Calculated properties

- FrAlF4·2H2O (C2/c, monoclinic): r2SCAN CBM effective mass 0.47 m_e